| crystal | symmetry | system | method | remark | result |
|---|---|---|---|---|---|
| tetragonal As$_3$Ir$_4$MnNd$_2$ | P$\bar{4}$m2 | - | PBEsol+SOC | - | magnetic moment 0.86 μB/atom |
| orthorhombic RhW | Pmma | - | PET-OMAD-S (machine-learned potential) | - | G$_H$ 134.1 GPa; Young's modulus (Voigt–Reuss–Hill average) 347.9 GPa; Poisson's ratio (Voigt–Reuss–Hill average) 0.297; polycrystalline longitudinal sound velocity 5.308 km/s; v$_t$ (polycrystal) 2.852 km/s; θ$_D$^el 389.4 K |
| MnPt6Ni5 | Immm | - | PBEsol | doubtful: two programs disagree under PBEsol | magnetic moment 0.66 μB/atom |
| tetragonal Al$_4$LaRhSi$_2$ | P4/mmm | - | PBEsol | - | density of states N(E) averaged over approximately E$_F$ ± 0.2 eV 0.309 states/eV per atom; G$_H$ 53.35 GPa; Young's modulus (Voigt–Reuss–Hill average) 137.3 GPa; C11 171.9 GPa; C12 72.64 GPa; C13 72.74 GPa |
| orthorhombic IrMo$_3$Ta$_4$ | Pmmm | +2.4% biaxial strain in the (001) plane | HSE06 | - | cell volume per atom 16.7 Å3/atom |
| trigonal ordered In$_{0.625}$Ga$_{0.375}$Se$_{0.875}$S$_{0.125}$ | P3m1 | at 2 GPa | r²SCAN+D3(BJ) | - | calculated bandgap energy 0.92 eV |
| orthorhombic Au$_5$Cr$_3$ | Cmmm | at 6 GPa | SOGGA | not the ground state | density of states N(E) averaged over approximately E$_F$ ± 0.2 eV 0.822 states/eV per atom; electron spin polarization in an energy window around E$_F$ 47.18 %; maximum local spin moment 3.565 Bohr magnetons |
| trigonal Co$_3$Fe$_3$Pd$_4$ | P3m1 | - | HSE06 | - | formation energy -0.16 eV atom⁻¹ |